Computed values

Crystal  Symmetry  Method  Tuned share of exact exchange at short range [%]  Spread of the Wannier function that it's tuned on [Å²]
YOCl  R-3m  an optimally tuned hybrid (PBE-based)  46.5  1.46